Computed values

| Formula | Symmetry | Case | experimental value | Functional | Remark | Result |
|---|---|---|---|---|---|---|
| Mo2 Nb1 Se4 Te2 | - | sheet | - | PBEsol | - | work function 5.06 eV |
| Cr2 Ge1 Mn1 Se6 | R3 | - | - | LDA | - | N(E) within ~0.4 eV of EF 0.365 states/eV per atom; spin polarization near the Fermi level 58.12 %; largest on-site spin moment 3.954 Bohr magnetons |
| yttrium platinum arsenide Y2PtAs2 | - | (11-20) film, about 8 Å thick (on the ordered crystal's own axes), with Ag for the outermost Pt | - | HISS | - | theoretical energy gap 0.00 eV |
| half-Heusler ZrPdGe | F-43m | - | - | PBEsol | - | conduction-band effective mass 0.68 m_e |
| (010) As3 Cu1 Ge2 surface | Imm2 | 5.9 Å film | - | HISS+SOC | - | theoretical energy gap 0.00 eV |
| hexagonal cadmium sulphide | - | Cd-site Ti (Ti(Cd)), 25% Ti | undoped CdS (hexagonal, P63mc): band gap 2.42 eV | TM | - | theoretical widest band gap in the vicinity of the Fermi level 1.660 eV; theoretical HOMO-LUMO energy gap ΔEHL 0.000 eV |
| Fe-Ni-Pt compound FeNi5Pt | Imm2 | - | - | r²SCAN | - | total magnetic moment per atom 0.98 μB/atom |
| Co3 Ge1 Ni1 Si1 | Pmn2_1 | neutral Ni-on-Co antisite defect (Ni(Co)) (next to 5 Co, 3 Ge, 3 Ni and 2 Si), 24-atom cell, from the pure elements | - | HSE06 | doubtful: it includes the strain energy of another functional's geometry | ΔEf -0.33 eV |
| Ti-Mn-Pt compound Ti5MnPt6 | Immm | (001) surface, 5.9 Å film | - | PBEsol | doubtful | total magnetic moment per atom 0.21 μB/atom |
| tungsten molybdenum germanide WMo9Ge6 | C2 | Mo-site vanadium (6-fold site), 1 in 18 | - | r²SCAN | - | N(E) within ~0.4 eV of EF 0.617 states/eV per atom |
| orthorhombic MnAl6 | - | Al-site Si (Si(Al)) (site 2 of 3), 2.78% Si | - | LDA | - | N(E) within ~0.4 eV of EF 0.325 states/eV per atom |
| zirconium antimonide Zr2Sb | I4/mmm | - | - | optB86b-vdW | - | N(E) within ~0.2 eV of EF 0.736 states/eV per atom |
| L12 Fe3Pt | Pm-3m | Fe-site Mn (Mn(Fe)), 1 in 24 | - | HSE06 | doubtful: the cells may differ in a second way, such as a distortion that only some of them made, so their differences needn't come from the stated change | N(E) within ~0.4 eV of EF 0.356 states/eV per atom; spin polarization near the Fermi level -48.22 %; largest on-site spin moment 4.134 Bohr magnetons |
| cobalt nickel platinum selenide CoNiPt2Se8 | P1 | - | - | r²SCAN+rVV10 | - | volume 19.3 Å3/atom |
| In3Sn | Pm-3m | (111) surface, 10.8 Å film | bulk In3Sn (I4/mmm): band gap 0 eV (a metal, no gap) | PBEsol | - | theoretical energy gap 0.00 eV |
| Mn-Pd-Ni compound MnPdNi3 | C2 | - | - | PBEsol | - | total magnetic moment per atom 1.13 μB/atom |
| B2 C2 Hf1 Sr1 | P-3m1 | - | - | PBEsol | - | N(E) within ~0.4 eV of EF 0.182 states/eV per atom |
| Y-Ni-In compound YNi2In | P6_3/mmc | - | - | N12 | - | N(E) within ~0.4 eV of EF 0.675 states/eV per atom |
| NiAu | P4/nmm | (001) surface, 20.8 Å film | - | EAM (force field) | - | surface energy 1.05 J/m2 |
| ThSi2-type yttrium disilicide | I4_1/amd | Si-site Ga (Ga(Si)), 1 in 36 | - | OFR2 | - | N(E) within ~0.4 eV of EF 0.424 states/eV per atom |
| Ag-In-Sn compound AgInSn3 | C2/m | (001) surface, 17.4 Å film | - | HISS | - | N(E) within ~0.2 eV of EF 0.371 states/eV per atom |
| Pt-Cu compound Pt5Cu4 | P1 | Cu-site Au (Au(Cu)) (site 1 of 4), 1 in 16 | - | r²SCAN+D3(BJ)-ATM | - | N(E) within ~0.4 eV of EF 0.774 states/eV per atom |
| titanium molybdenum germanide TiMoGe4 | C2/m | Ti-site Sc (Sc(Ti)), 1 in 6 | - | optB88-vdW | doubtful: it includes the strain energy of another functional's geometry | substitution energy -0.12 eV |
| vanadium tungsten selenide VW3Se8 | Pmm2 | - | - | SCAN+rVV10 | doubtful: a missing or small moment may come from starting with too little spin, or none | N(E) within ~0.4 eV of EF 0.269 states/eV per atom |